Relaxed structures from a DFT study of the reaction GaMe3 → GaMe2* + Me* (dissociative adsorption) on bare wurtzite ZnO(10-10)

They can include metastable forms and reference structures, such as a clean host or a free molecule. Learned potentials proposed many of the starting structures, and made any amorphous part.

A slab (C3GaH9O64Zn64), relaxed in r2SCAN+rVV10 with the first 64 atoms held:
141
Lattice="12.9027 0 0 0 10.3924 0 0 0 27.5" pbc="T T F"
O 1.611 1.972 6
O 4.837 1.972 6
O 8.062 1.972 6
O 11.288 1.972 6
O 1.611 7.168 6
O 4.837 7.168 6
O 8.062 7.168 6
O 11.288 7.168 6
Zn 1.607 0.163 6.344
Zn 4.833 0.163 6.344
Zn 8.059 0.163 6.344
Zn 11.284 0.163 6.344
Zn 1.607 5.359 6.344
Zn 4.833 5.359 6.344
Zn 8.059 5.359 6.344
Zn 11.284 5.359 6.344
Zn 3.224 2.578 6.815
Zn 6.45 2.578 6.815
Zn 9.675 2.578 6.815
Zn 12.901 2.578 6.815
Zn 3.224 7.774 6.815
Zn 6.45 7.774 6.815
Zn 9.675 7.774 6.815
Zn 12.901 7.774 6.815
O 3.22 4.541 6.964
O 6.446 4.541 6.964
O 9.671 4.541 6.964
O 12.897 4.541 6.964
O 3.22 9.737 6.964
O 6.446 9.737 6.964
O 9.671 9.737 6.964
O 12.897 9.737 6.964
O 0.003 1.941 8.765
O 3.228 1.941 8.765
O 6.454 1.941 8.765
O 9.68 1.941 8.765
O 0.003 7.137 8.765
O 3.228 7.137 8.765
O 6.454 7.137 8.765
O 9.68 7.137 8.765
Zn -0.001 5.179 8.878
Zn 3.225 5.179 8.878
Zn 6.45 5.179 8.878
Zn 9.676 5.179 8.878
Zn -0.001 10.376 8.878
Zn 3.225 10.376 8.878
Zn 6.45 10.376 8.878
Zn 9.676 10.376 8.878
Zn 1.616 2.556 9.675
Zn 4.841 2.556 9.675
Zn 8.067 2.556 9.675
Zn 11.293 2.556 9.675
Zn 1.616 7.752 9.675
Zn 4.841 7.752 9.675
Zn 8.067 7.752 9.675
Zn 11.293 7.752 9.675
O 1.612 4.53 9.758
O 4.838 4.53 9.758
O 8.064 4.53 9.758
O 11.289 4.53 9.758
O 1.612 9.726 9.758
O 4.838 9.726 9.758
O 8.064 9.726 9.758
O 11.289 9.726 9.758
O 11.289 1.927 11.546
O 1.595 1.944 11.568
O 4.842 1.932 11.559
O 8.093 1.948 11.575
Zn 1.61 5.148 11.639
Zn 8.065 5.148 11.638
Zn 4.836 5.156 11.637
Zn 11.288 5.168 11.623
O 1.611 7.124 11.559
O 4.838 7.131 11.562
O 8.069 7.126 11.56
O 11.289 7.139 11.562
Zn 4.839 10.35 11.641
Zn 1.608 10.362 11.64
Zn 8.07 10.366 11.639
Zn 11.292 10.351 11.639
Zn 3.222 2.576 12.434
Zn 6.462 2.579 12.434
Zn 0.003 7.778 12.444
Zn 3.222 7.778 12.44
Zn 6.455 7.78 12.436
Zn 9.675 7.786 12.442
Zn 9.72 2.575 12.495
Zn 12.869 2.577 12.475
O 3.225 4.535 12.543
O 6.449 4.538 12.541
O 9.689 4.541 12.541
O 12.888 4.545 12.543
O 3.222 9.735 12.546
O 6.457 9.738 12.545
O 0 9.733 12.555
O 9.679 9.742 12.558
O 3.234 1.935 14.348
O 6.454 1.939 14.35
O 9.747 1.981 14.398
O 12.855 1.969 14.358
Zn 9.658 5.156 14.444
O 3.214 7.136 14.355
O 6.458 7.142 14.351
O 9.683 7.128 14.355
O 12.895 7.119 14.357
Zn 9.686 0.011 14.495
Zn 12.899 0.007 14.49
Zn 0.005 5.146 14.452
Zn 3.222 5.169 14.487
Zn 6.443 5.175 14.484
Zn 3.228 10.363 14.496
Zn 6.45 10.366 14.495
Zn 1.597 2.715 14.949
Zn 8.086 2.728 14.954
Zn 4.843 2.764 14.964
Zn 4.835 7.945 14.967
Zn 1.599 7.957 14.974
Zn 8.073 7.965 14.963
Zn 11.292 7.967 14.96
O 1.608 4.535 15.273
O 8.058 4.548 15.267
O 4.834 4.573 15.312
O 1.605 9.769 15.308
O 4.84 9.755 15.312
O 8.075 9.775 15.306
O 11.293 9.769 15.324
O 11.276 4.595 15.353
Zn 11.311 2.546 15.453
H 11.391 1.132 17.241
Ga 11.292 4.48 17.292
C 11.669 2.177 17.446
H 0.916 4.943 17.433
H 8.734 4.216 17.625
H 12.734 2.171 17.688
H 9.251 5.866 17.92
C 0.039 5.248 18.004
H 12.871 6.341 17.969
C 9.527 4.817 18.066
H 11.113 2.4 18.363
H 9.565 4.637 19.143
H 0.17 4.97 19.052

A slab (C3GaH9O64Zn64), relaxed in r2SCAN+rVV10 with the first 64 atoms held:
141
Lattice="12.9027 0 0 0 10.3924 0 0 0 27.5" pbc="T T F"
O 1.611 1.972 6
O 4.837 1.972 6
O 8.062 1.972 6
O 11.288 1.972 6
O 1.611 7.168 6
O 4.837 7.168 6
O 8.062 7.168 6
O 11.288 7.168 6
Zn 1.607 0.163 6.344
Zn 4.833 0.163 6.344
Zn 8.059 0.163 6.344
Zn 11.284 0.163 6.344
Zn 1.607 5.359 6.344
Zn 4.833 5.359 6.344
Zn 8.059 5.359 6.344
Zn 11.284 5.359 6.344
Zn 3.224 2.578 6.815
Zn 6.45 2.578 6.815
Zn 9.675 2.578 6.815
Zn 12.901 2.578 6.815
Zn 3.224 7.774 6.815
Zn 6.45 7.774 6.815
Zn 9.675 7.774 6.815
Zn 12.901 7.774 6.815
O 3.22 4.541 6.964
O 6.446 4.541 6.964
O 9.671 4.541 6.964
O 12.897 4.541 6.964
O 3.22 9.737 6.964
O 6.446 9.737 6.964
O 9.671 9.737 6.964
O 12.897 9.737 6.964
O 0.003 1.941 8.765
O 3.228 1.941 8.765
O 6.454 1.941 8.765
O 9.68 1.941 8.765
O 0.003 7.137 8.765
O 3.228 7.137 8.765
O 6.454 7.137 8.765
O 9.68 7.137 8.765
Zn -0.001 5.179 8.878
Zn 3.225 5.179 8.878
Zn 6.45 5.179 8.878
Zn 9.676 5.179 8.878
Zn -0.001 10.376 8.878
Zn 3.225 10.376 8.878
Zn 6.45 10.376 8.878
Zn 9.676 10.376 8.878
Zn 1.616 2.556 9.675
Zn 4.841 2.556 9.675
Zn 8.067 2.556 9.675
Zn 11.293 2.556 9.675
Zn 1.616 7.752 9.675
Zn 4.841 7.752 9.675
Zn 8.067 7.752 9.675
Zn 11.293 7.752 9.675
O 1.612 4.53 9.758
O 4.838 4.53 9.758
O 8.064 4.53 9.758
O 11.289 4.53 9.758
O 1.612 9.726 9.758
O 4.838 9.726 9.758
O 8.064 9.726 9.758
O 11.289 9.726 9.758
O 1.598 1.94 11.57
O 4.84 1.936 11.558
O 8.082 1.94 11.57
O 11.291 1.934 11.556
Zn 1.616 5.153 11.639
Zn 4.839 5.162 11.642
Zn 8.062 5.153 11.639
Zn 11.29 5.156 11.639
O 1.622 7.129 11.556
O 4.84 7.136 11.569
O 8.058 7.129 11.556
O 11.291 7.133 11.565
Zn 1.612 10.359 11.637
Zn 4.839 10.353 11.634
Zn 8.066 10.359 11.637
Zn 11.29 10.36 11.622
Zn 3.223 2.589 12.432
Zn 6.457 2.59 12.432
Zn 0.012 7.766 12.439
Zn 9.667 7.766 12.439
Zn 9.702 2.588 12.473
Zn 12.881 2.588 12.473
O 0.001 4.545 12.545
O 9.677 4.545 12.545
Zn 3.224 7.776 12.46
Zn 6.456 7.776 12.459
O 3.225 9.735 12.537
O 6.453 9.735 12.537
O 9.688 9.729 12.541
O 12.892 9.728 12.54
O 3.228 4.547 12.554
O 6.45 4.547 12.554
O 3.24 1.95 14.343
O 6.44 1.95 14.343
O 0.039 7.124 14.347
O 9.641 7.124 14.347
O 9.724 1.95 14.376
O 12.858 1.95 14.374
O 3.207 7.151 14.379
O 6.472 7.151 14.379
Zn 0.001 10.383 14.436
Zn 9.678 10.383 14.438
Zn 0.01 5.143 14.493
Zn 9.669 5.143 14.493
Zn 3.213 5.182 14.506
Zn 6.465 5.182 14.506
Zn 3.248 10.379 14.474
Zn 6.431 10.379 14.474
Zn 1.605 2.723 14.959
Zn 8.074 2.724 14.96
Zn 4.84 2.792 14.965
Zn 11.291 7.802 14.964
Zn 4.839 7.938 14.985
Zn 1.608 7.981 15.045
Zn 8.071 7.98 15.042
Zn 11.292 2.738 15.249
O 1.616 4.533 15.315
O 8.063 4.534 15.315
O 4.839 4.599 15.316
O 11.291 4.599 15.323
O 11.291 9.669 15.298
O 1.611 9.814 15.265
O 4.839 9.754 15.312
O 8.067 9.813 15.265
H 10.383 1.626 16.908
H 12.217 1.623 16.907
H 0.044 7.688 17.251
H 9.635 7.695 17.269
Ga 11.295 9.691 17.332
C 11.3 1.303 17.428
H 0.952 9.198 17.51
H 8.732 9.212 17.511
C 0.039 8.661 17.768
C 9.643 8.673 17.776
H 11.301 1.798 18.399
H 0.061 8.418 18.834
H 9.618 8.441 18.844

A slab (C3GaH9O64Zn64), relaxed in r2SCAN+rVV10 with the first 64 atoms held:
141
Lattice="12.9027 0 0 0 10.3924 0 0 0 27.5" pbc="T T F"
O 1.611 1.972 6
O 4.837 1.972 6
O 8.062 1.972 6
O 11.288 1.972 6
O 1.611 7.168 6
O 4.837 7.168 6
O 8.062 7.168 6
O 11.288 7.168 6
Zn 1.607 0.163 6.344
Zn 4.833 0.163 6.344
Zn 8.059 0.163 6.344
Zn 11.284 0.163 6.344
Zn 1.607 5.359 6.344
Zn 4.833 5.359 6.344
Zn 8.059 5.359 6.344
Zn 11.284 5.359 6.344
Zn 3.224 2.578 6.815
Zn 6.45 2.578 6.815
Zn 9.675 2.578 6.815
Zn 12.901 2.578 6.815
Zn 3.224 7.774 6.815
Zn 6.45 7.774 6.815
Zn 9.675 7.774 6.815
Zn 12.901 7.774 6.815
O 3.22 4.541 6.964
O 6.446 4.541 6.964
O 9.671 4.541 6.964
O 12.897 4.541 6.964
O 3.22 9.737 6.964
O 6.446 9.737 6.964
O 9.671 9.737 6.964
O 12.897 9.737 6.964
O 0.003 1.941 8.765
O 3.228 1.941 8.765
O 6.454 1.941 8.765
O 9.68 1.941 8.765
O 0.003 7.137 8.765
O 3.228 7.137 8.765
O 6.454 7.137 8.765
O 9.68 7.137 8.765
Zn -0.001 5.179 8.878
Zn 3.225 5.179 8.878
Zn 6.45 5.179 8.878
Zn 9.676 5.179 8.878
Zn -0.001 10.376 8.878
Zn 3.225 10.376 8.878
Zn 6.45 10.376 8.878
Zn 9.676 10.376 8.878
Zn 1.616 2.556 9.675
Zn 4.841 2.556 9.675
Zn 8.067 2.556 9.675
Zn 11.293 2.556 9.675
Zn 1.616 7.752 9.675
Zn 4.841 7.752 9.675
Zn 8.067 7.752 9.675
Zn 11.293 7.752 9.675
O 1.612 4.53 9.758
O 4.838 4.53 9.758
O 8.064 4.53 9.758
O 11.289 4.53 9.758
O 1.612 9.726 9.758
O 4.838 9.726 9.758
O 8.064 9.726 9.758
O 11.289 9.726 9.758
O 11.294 7.123 11.547
O 1.611 1.931 11.561
O 4.843 1.935 11.561
O 8.069 1.928 11.56
O 11.294 1.942 11.561
Zn 1.608 5.17 11.639
Zn 4.839 5.154 11.642
Zn 8.069 5.165 11.64
Zn 11.287 5.155 11.639
O 1.585 7.144 11.576
O 4.835 7.129 11.56
O 8.08 7.138 11.565
Zn 1.615 10.346 11.638
Zn 8.068 10.345 11.639
Zn 4.844 10.352 11.638
Zn 11.293 10.363 11.623
Zn 0.004 2.592 12.441
Zn 3.227 2.585 12.436
Zn 6.458 2.582 12.441
Zn 9.677 2.577 12.444
Zn 3.216 7.775 12.437
Zn 6.456 7.772 12.435
O 3.221 4.543 12.546
O 6.455 4.539 12.548
Zn 9.709 7.776 12.466
Zn 12.863 7.769 12.498
O 3.231 9.734 12.541
O 6.455 9.731 12.546
O 9.692 9.742 12.545
O 12.894 9.736 12.538
O 9.678 4.533 12.551
O 12.901 4.548 12.559
O 3.225 1.947 14.35
O 6.443 7.131 14.349
O 9.714 7.157 14.342
O 6.465 1.939 14.356
O 9.691 1.921 14.359
O 12.896 1.937 14.355
O 3.218 7.139 14.353
O 12.837 7.176 14.406
Zn 0.023 10.357 14.438
Zn 3.227 5.174 14.497
Zn 6.452 5.167 14.498
Zn 9.677 5.197 14.484
Zn 12.897 5.204 14.496
Zn 9.681 10.342 14.458
Zn 3.241 10.373 14.484
Zn 6.462 10.364 14.491
Zn 8.079 7.916 14.949
Zn 1.609 2.767 14.961
Zn 4.847 2.752 14.968
Zn 8.082 2.756 14.978
Zn 11.289 2.775 14.966
Zn 1.59 7.938 14.963
Zn 4.833 7.959 14.965
O 1.604 4.576 15.307
O 4.837 4.562 15.312
O 8.073 4.568 15.31
O 11.286 4.579 15.325
O 8.077 9.733 15.282
O 1.622 9.758 15.269
O 4.848 9.769 15.313
O 11.316 9.777 15.343
Zn 11.258 7.737 15.427
H 11.036 6.353 17.214
Ga 11.3 9.629 17.288
C 10.755 7.399 17.412
H 8.813 10.253 17.453
H 9.672 7.411 17.552
H 0.664 0.334 17.775
H 9.856 1.254 17.781
H 0.859 8.986 17.766
C 9.724 0.18 17.959
C 0.187 9.789 18.068
H 11.219 7.584 18.386
H 9.611 0.046 19.036
H 0.101 9.779 19.157

A slab (C3GaH9O64Zn64), relaxed in r2SCAN+rVV10 with the first 64 atoms held:
141
Lattice="12.9027 0 0 0 10.3924 0 0 0 27.5" pbc="T T F"
O 1.611 1.972 6
O 4.837 1.972 6
O 8.062 1.972 6
O 11.288 1.972 6
O 1.611 7.168 6
O 4.837 7.168 6
O 8.062 7.168 6
O 11.288 7.168 6
Zn 1.607 0.163 6.344
Zn 4.833 0.163 6.344
Zn 8.059 0.163 6.344
Zn 11.284 0.163 6.344
Zn 1.607 5.359 6.344
Zn 4.833 5.359 6.344
Zn 8.059 5.359 6.344
Zn 11.284 5.359 6.344
Zn 3.224 2.578 6.815
Zn 6.45 2.578 6.815
Zn 9.676 2.578 6.815
Zn 12.901 2.578 6.815
Zn 3.224 7.774 6.815
Zn 6.45 7.774 6.815
Zn 9.676 7.774 6.815
Zn 12.901 7.774 6.815
O 3.22 4.541 6.964
O 6.446 4.541 6.964
O 9.672 4.541 6.964
O 12.897 4.541 6.964
O 3.22 9.737 6.964
O 6.446 9.737 6.964
O 9.672 9.737 6.964
O 12.897 9.737 6.964
O 0.003 1.941 8.765
O 3.228 1.941 8.765
O 6.454 1.941 8.765
O 9.68 1.941 8.765
O 0.003 7.137 8.765
O 3.228 7.137 8.765
O 6.454 7.137 8.765
O 9.68 7.137 8.765
Zn -0.001 5.179 8.878
Zn 3.225 5.179 8.878
Zn 6.45 5.179 8.878
Zn 9.676 5.179 8.878
Zn -0.001 10.376 8.878
Zn 3.225 10.376 8.878
Zn 6.45 10.376 8.878
Zn 9.676 10.376 8.878
Zn 1.616 2.556 9.675
Zn 4.841 2.556 9.675
Zn 8.067 2.556 9.675
Zn 11.293 2.556 9.675
Zn 1.616 7.752 9.675
Zn 4.841 7.752 9.675
Zn 8.067 7.752 9.675
Zn 11.293 7.752 9.675
O 1.612 4.53 9.758
O 4.838 4.53 9.758
O 8.064 4.53 9.758
O 11.289 4.53 9.758
O 1.612 9.726 9.758
O 4.838 9.726 9.758
O 8.064 9.726 9.758
O 11.289 9.726 9.758
O 1.613 1.926 11.546
O 4.819 1.944 11.569
O 8.068 1.932 11.559
O 11.319 1.947 11.574
Zn 4.837 5.148 11.639
Zn 11.293 5.148 11.639
Zn 1.612 5.169 11.623
Zn 8.064 5.157 11.637
O 1.613 7.139 11.562
O 4.836 7.124 11.559
O 8.065 7.131 11.562
O 11.295 7.125 11.56
Zn 8.065 10.349 11.641
Zn 1.615 10.35 11.639
Zn 4.834 10.363 11.64
Zn 11.296 10.365 11.639
Zn 6.447 2.576 12.434
Zn 9.687 2.579 12.433
Zn 3.23 7.78 12.444
Zn 6.448 7.778 12.439
Zn 9.682 7.779 12.436
Zn 12.901 7.785 12.443
Zn 0.044 2.574 12.493
Zn 3.19 2.576 12.479
O 0.013 4.541 12.543
O 3.212 4.543 12.542
O 6.453 4.536 12.541
O 9.676 4.537 12.541
O 6.448 9.736 12.546
O 9.683 9.736 12.545
O 0.002 9.741 12.558
O 3.226 9.735 12.557
O 6.46 1.935 14.348
O 9.678 1.937 14.348
O 0.071 1.981 14.394
O 3.173 1.972 14.366
Zn 3.235 5.148 14.448
Zn 12.886 5.153 14.447
O 0.005 7.125 14.356
O 3.22 7.12 14.356
O 6.441 7.138 14.353
O 9.687 7.14 14.352
Zn 0.012 0.012 14.495
Zn 3.22 0.009 14.494
Zn 6.452 5.171 14.484
Zn 9.673 5.174 14.484
Zn 6.454 10.363 14.496
Zn 9.675 10.365 14.494
Zn 4.823 2.715 14.948
Zn 11.312 2.721 14.951
Zn 8.068 2.765 14.963
Zn 8.064 7.943 14.967
Zn 1.614 7.963 14.961
Zn 4.826 7.96 14.972
Zn 11.3 7.967 14.965
O 4.838 4.534 15.267
O 11.286 4.541 15.267
O 8.063 4.574 15.311
O 1.615 9.765 15.325
O 4.831 9.771 15.307
O 8.066 9.753 15.312
O 11.301 9.777 15.305
O 1.607 4.603 15.357
Zn 1.629 2.551 15.463
H 1.597 1.133 17.261
Ga 1.622 4.505 17.295
H 4.168 4.851 17.442
C 1.906 2.17 17.462
H 11.947 4.45 17.548
H 2.961 2.129 17.739
C 3.305 5.178 18.022
H 12.609 6.022 17.978
H 3.284 6.273 18.019
C 12.776 4.942 18.054
H 1.329 2.428 18.356
H 12.762 4.689 19.116
H 3.419 4.863 19.061

A slab (C3GaH9O64Zn64), relaxed in r2SCAN+rVV10 with the first 64 atoms held:
141
Lattice="12.9027 0 0 0 10.3924 0 0 0 27.5" pbc="T T F"
O 1.611 1.972 6
O 4.837 1.972 6
O 8.062 1.972 6
O 11.288 1.972 6
O 1.611 7.168 6
O 4.837 7.168 6
O 8.062 7.168 6
O 11.288 7.168 6
Zn 1.607 0.163 6.344
Zn 4.833 0.163 6.344
Zn 8.059 0.163 6.344
Zn 11.284 0.163 6.344
Zn 1.607 5.359 6.344
Zn 4.833 5.359 6.344
Zn 8.059 5.359 6.344
Zn 11.284 5.359 6.344
Zn 3.224 2.578 6.815
Zn 6.45 2.578 6.815
Zn 9.675 2.578 6.815
Zn 12.901 2.578 6.815
Zn 3.224 7.774 6.815
Zn 6.45 7.774 6.815
Zn 9.675 7.774 6.815
Zn 12.901 7.774 6.815
O 3.22 4.541 6.964
O 6.446 4.541 6.964
O 9.671 4.541 6.964
O 12.897 4.541 6.964
O 3.22 9.737 6.964
O 6.446 9.737 6.964
O 9.671 9.737 6.964
O 12.897 9.737 6.964
O 0.003 1.941 8.765
O 3.228 1.941 8.765
O 6.454 1.941 8.765
O 9.68 1.941 8.765
O 0.003 7.137 8.765
O 3.228 7.137 8.765
O 6.454 7.137 8.765
O 9.68 7.137 8.765
Zn -0.001 5.179 8.878
Zn 3.225 5.179 8.878
Zn 6.45 5.179 8.878
Zn 9.676 5.179 8.878
Zn -0.001 10.376 8.878
Zn 3.225 10.376 8.878
Zn 6.45 10.376 8.878
Zn 9.676 10.376 8.878
Zn 1.616 2.556 9.675
Zn 4.841 2.556 9.675
Zn 8.067 2.556 9.675
Zn 11.293 2.556 9.675
Zn 1.616 7.752 9.675
Zn 4.841 7.752 9.675
Zn 8.067 7.752 9.675
Zn 11.293 7.752 9.675
O 1.612 4.53 9.758
O 4.838 4.53 9.758
O 8.064 4.53 9.758
O 11.289 4.53 9.758
O 1.612 9.726 9.758
O 4.838 9.726 9.758
O 8.064 9.726 9.758
O 11.289 9.726 9.758
O 1.632 7.113 11.529
O 1.612 1.942 11.557
O 4.835 1.913 11.563
O 8.069 1.927 11.569
O 11.281 1.945 11.56
Zn 1.647 5.149 11.642
Zn 4.828 5.16 11.648
Zn 8.059 5.164 11.642
Zn 11.283 5.179 11.634
O 4.836 7.136 11.556
O 8.075 7.145 11.578
O 11.306 7.15 11.577
Zn 1.656 10.369 11.597
Zn 11.25 10.368 11.602
Zn 4.82 10.328 11.669
Zn 8.059 10.342 11.659
Zn 6.444 2.574 12.444
Zn 12.901 2.653 12.386
O 0 9.681 12.385
Zn 3.229 2.548 12.474
Zn 9.673 2.597 12.455
O 6.451 4.536 12.546
O 0.003 4.592 12.545
Zn 0.061 7.707 12.492
Zn 3.204 7.785 12.462
Zn 6.438 7.765 12.46
Zn 9.695 7.786 12.457
O 3.235 4.502 12.563
O 9.678 4.556 12.557
O 6.447 9.728 12.574
O 3.19 9.755 12.616
O 9.693 9.752 12.601
Zn 0.061 0.001 14.137
O 12.896 1.941 14.261
O 3.207 7.16 14.293
O 3.185 1.852 14.385
O 6.444 1.927 14.362
O 9.707 1.958 14.382
O 6.45 7.143 14.384
O 0.109 7.208 14.408
O 9.719 7.194 14.398
Zn 9.708 0.002 14.532
Zn 0.036 5.241 14.501
Zn 3.218 5.219 14.509
Zn 6.436 5.168 14.501
Zn 9.687 5.205 14.502
Zn 6.417 10.35 14.533
Zn 3.103 10.27 14.604
Zn 1.596 2.74 14.965
Zn 4.795 2.719 14.96
Zn 8.057 2.762 14.958
Zn 11.333 2.801 14.963
Zn 4.791 7.914 15.007
Zn 11.367 7.927 15.001
Zn 8.059 7.964 14.979
O 1.615 4.538 15.295
O 4.826 4.53 15.29
O 8.073 4.576 15.291
O 11.315 4.611 15.298
O 4.787 9.742 15.336
O 8.086 9.782 15.32
O 11.442 9.819 15.318
O 1.372 9.727 15.439
Zn 1.7 7.668 15.599
Ga 12.837 9.964 16.78
H 0.872 1.977 17.145
H 12.005 1.985 17.228
H 3.364 6.562 17.226
C 2.413 7.095 17.344
H 12.246 7.447 17.269
C -0.001 1.408 17.485
H 1.73 6.401 17.836
C 12.31 8.388 17.83
H 2.585 7.949 18.004
H 11.322 8.601 18.249
H 0.048 1.397 18.576
H 0.095 8.191 18.652

A slab (C3GaH9O64Zn64), relaxed in r2SCAN+rVV10 with the first 64 atoms held:
141
Lattice="12.9027 0 0 0 10.3924 0 0 0 27.5" pbc="T T F"
O 1.611 1.972 6
O 4.837 1.972 6
O 8.062 1.972 6
O 11.288 1.972 6
O 1.611 7.168 6
O 4.837 7.168 6
O 8.062 7.168 6
O 11.288 7.168 6
Zn 1.607 0.163 6.344
Zn 4.833 0.163 6.344
Zn 8.059 0.163 6.344
Zn 11.284 0.163 6.344
Zn 1.607 5.359 6.344
Zn 4.833 5.359 6.344
Zn 8.059 5.359 6.344
Zn 11.284 5.359 6.344
Zn 3.224 2.578 6.815
Zn 6.45 2.578 6.815
Zn 9.675 2.578 6.815
Zn 12.901 2.578 6.815
Zn 3.224 7.774 6.815
Zn 6.45 7.774 6.815
Zn 9.675 7.774 6.815
Zn 12.901 7.774 6.815
O 3.22 4.541 6.964
O 6.446 4.541 6.964
O 9.671 4.541 6.964
O 12.897 4.541 6.964
O 3.22 9.737 6.964
O 6.446 9.737 6.964
O 9.671 9.737 6.964
O 12.897 9.737 6.964
O 0.003 1.941 8.765
O 3.228 1.941 8.765
O 6.454 1.941 8.765
O 9.68 1.941 8.765
O 0.003 7.137 8.765
O 3.228 7.137 8.765
O 6.454 7.137 8.765
O 9.68 7.137 8.765
Zn -0.001 5.179 8.878
Zn 3.225 5.179 8.878
Zn 6.45 5.179 8.878
Zn 9.676 5.179 8.878
Zn -0.001 10.376 8.878
Zn 3.225 10.376 8.878
Zn 6.45 10.376 8.878
Zn 9.676 10.376 8.878
Zn 1.616 2.556 9.675
Zn 4.841 2.556 9.675
Zn 8.067 2.556 9.675
Zn 11.293 2.556 9.675
Zn 1.616 7.752 9.675
Zn 4.841 7.752 9.675
Zn 8.067 7.752 9.675
Zn 11.293 7.752 9.675
O 1.612 4.53 9.758
O 4.838 4.53 9.758
O 8.064 4.53 9.758
O 11.289 4.53 9.758
O 1.612 9.726 9.758
O 4.838 9.726 9.758
O 8.064 9.726 9.758
O 11.289 9.726 9.758
O 11.292 7.123 11.547
O 1.611 1.929 11.56
O 4.841 1.935 11.561
O 8.069 1.928 11.56
O 11.292 1.943 11.562
Zn 1.608 5.169 11.64
Zn 4.839 5.153 11.641
Zn 8.07 5.167 11.64
Zn 11.29 5.155 11.638
O 1.588 7.143 11.573
O 4.839 7.128 11.559
O 8.088 7.141 11.57
Zn 1.613 10.344 11.638
Zn 8.067 10.344 11.639
Zn 4.841 10.352 11.637
Zn 11.291 10.365 11.623
Zn 0.004 2.589 12.442
Zn 3.224 2.583 12.437
Zn 6.457 2.582 12.438
Zn 9.676 2.585 12.443
Zn 3.219 7.774 12.433
Zn 6.46 7.772 12.434
O 3.221 4.54 12.545
O 6.456 4.539 12.545
Zn 9.717 7.772 12.484
Zn 12.863 7.771 12.491
O 3.229 9.732 12.54
O 6.452 9.732 12.542
O 9.692 9.739 12.542
O 12.891 9.738 12.541
O -0.001 4.544 12.557
O 9.679 4.541 12.556
O 3.229 7.131 14.347
O 6.448 7.13 14.348
O 3.219 1.942 14.352
O 6.463 1.94 14.353
O 9.686 1.924 14.355
O 12.898 1.929 14.354
O 9.737 7.17 14.374
O 12.838 7.175 14.389
Zn 0.02 10.35 14.444
Zn 9.669 10.344 14.449
Zn 3.228 5.167 14.496
Zn 6.45 5.166 14.495
Zn 9.684 5.205 14.493
Zn 12.894 5.207 14.494
Zn 3.234 10.368 14.484
Zn 6.453 10.366 14.486
Zn 1.595 7.916 14.949
Zn 4.842 2.746 14.968
Zn 1.604 2.766 14.966
Zn 8.078 2.762 14.97
Zn 11.291 2.769 14.96
Zn 8.084 7.912 14.951
Zn 4.839 7.958 14.964
O 1.603 4.577 15.306
O 4.839 4.556 15.312
O 8.074 4.573 15.304
O 11.289 4.571 15.324
O 1.619 9.735 15.266
O 8.067 9.731 15.27
O 4.843 9.768 15.312
O 11.299 9.798 15.353
Zn 11.284 7.747 15.465
H 11.287 6.315 17.22
Ga 11.296 9.711 17.291
C 11.11 7.372 17.478
H 8.736 9.966 17.493
H 0.971 9.716 17.555
H 0.27 0.891 17.942
H 9.58 1.059 17.947
H 10.104 7.407 17.9
C 0.129 10.202 18.045
C 9.603 10.358 18.022
H 11.835 7.559 18.275
H 0.144 9.977 19.113
H 9.532 10.11 19.083
